| Crystal | Case | Theory | Remark | Result |
|---|---|---|---|---|
| bare W(110) | reaction [C4H9S]* + MoO2(acac)2 → acac* + [C4H9S]MoO2(acac) (MoO2(acac)2 = bis(acetylacetonato)dioxomolybdenum) at a full inhibitor layer of butanethiol (bound by BuSH → C4H9S* + ½ H2; 6.1 per nm²), 1.48 nm² cell, gas at 10 Pa | transition-state theory on r2SCAN+rVV10 | not checked against measurements; from a constrained structure, not a true saddle; its electronic state is in doubt; the final products' energy is unknown; with estimated vibrations | log10 of the net rate per site in s⁻¹ at 150 °C, ignoring competing reactions -85.0; log10 of the net rate per site in s⁻¹ at 250 °C, ignoring competing reactions -69.9; log10 of the net rate per site in s⁻¹ at 350 °C, ignoring competing reactions -59.6 |
| non-crystalline SiO$_{2}$ with 4.1 surface OH groups per square nanometer | reaction AlHMe2 → AlC2H6* + H* (AlHMe2 = hydridodimethylaluminium), 1.45 nm² cell, gas at 10 Pa | transition-state theory on optB88-vdW//r2SCAN+rVV10 | r2SCAN+rVV10 missed its lab check on sticking probabilities; one patch of a glass that a learned potential made; the slab has a lower form; with estimated vibrations | log10 of the net rate per site in s⁻¹ at 150 °C, ignoring competing reactions -0.3; log10 of the net rate per site in s⁻¹ at 250 °C, ignoring competing reactions 0.1; log10 of the net rate per site in s⁻¹ at 350 °C, ignoring competing reactions -0.1; log10 of the net rate per site in s⁻¹ at 450 °C, ignoring competing reactions -0.3 |
| TiN (100), bare | reaction Ru(EtCp)2 → C14H17Ru* + H* (by C-H scission, on the surface's metal atoms; Ru(EtCp)2 = bis(ethylcyclopentadienyl)ruthenium) at a full inhibitor layer of 2,2,6,6-tetramethyl-3,5-heptanedione (enol) (bound by Hthd → C11H19O2* + ½ H2; 1.7 per nm²), less one molecule per cell,, 1.78 nm² cell, gas at 10 Pa | transition-state theory on r2SCAN+rVV10 | not checked against measurements; a higher saddle may lie on the way; assumes that the H is carried off; no saddle was found; other bonds change too; the products lie above the transition state; with estimated vibrations | log10 of the net rate per site in s⁻¹ at 150 °C, ignoring competing reactions 1.9; log10 of the net rate per site in s⁻¹ at 250 °C, ignoring competing reactions 2.3; log10 of the net rate per site in s⁻¹ at 350 °C, ignoring competing reactions 1.9 |
| non-crystalline HfO$_{2}$ with 6.7 surface OH groups per square nanometer | reaction O-H* + Hf(NMe2)4 → O-Hf(NMe2)3* + HNMe2 (Hf(NMe2)4 = tetrakis(dimethylamido)hafnium) at a full inhibitor layer of benzoic acid (bound by PhCOOH + OH* → C7H5O2* + H2O; 5.0 per nm²), 1.19 nm² cell, gas at 10 Pa | transition-state theory on rev-vdW-DF2//r2SCAN+rVV10 | not checked against measurements; from a constrained structure, not a true saddle; one patch of a glass that a learned potential made; the final products' energy is unknown; with estimated vibrations | log10 of the net rate per site in s⁻¹ at 150 °C, ignoring competing reactions -109.8; log10 of the net rate per site in s⁻¹ at 250 °C, ignoring competing reactions -89.8; log10 of the net rate per site in s⁻¹ at 350 °C, ignoring competing reactions -76.2 |